Calculated properties

DFT-LDA gives FeRu3Si4 [Im-3m] a formation energy per atom of -0.65 eV atom⁻¹.

hybrid DFT (HSE06) predicts that Zr2RuCo3 [R-3m] has an isotropic shear modulus μ (Hill approximation) of 72.11 GPa, a VRH Young's modulus of 194.1 GPa, a C11 of 317.9 GPa, a C12 of 165.3 GPa, a C13 of 150.8 GPa and a C33 of 316.8 GPa.

PET-OMAD-S (machine-learned potential) predicts that HfIrAuSn [I-4m2] has a V/N of 17.9 A^3/atom.

DFT (PBEsol) predicts that ZrSn2C3 [Imm2] has a lowest Γ-point phonon frequency excluding acoustic modes (imaginary reported as negative) of 116.9 cm⁻¹.

DFT (r2SCAN) predicts that RuCu8 [I4/mmm] (12 GPa) has a volumetric strain of -5.708 %.

TPSS predicts that CsKPbF6 [P3m1] (remark: doubtful: it includes the strain energy of another functional's geometry) has an energy relative to the composition-weighted average of Cs2PbF6 and K2PbF6 in their P-3m1 forms of 9.376 meV atom⁻¹.

r²SCAN+rVV10 gives Pd6CuNiZn4 [I4/mmm] (remark: doubtful: a missing or small moment may come from starting with too little spin, or none) a V/N of 13.4 A^3/atom.

DFT (r2SCAN) predicts that Ba2AlBiO6 [Fm-3m] has a formation energy per atom of -2.45 eV atom⁻¹.